DFT results

According to DFT-PBEsol, a neutral vacant Cu site in Zr4CuHg [P4/mmm] (24 atoms per supercell, pure elements as reference) (remark: doubtful: it includes the strain energy of another functional's geometry) has a formation enthalpy of 1.32 eV.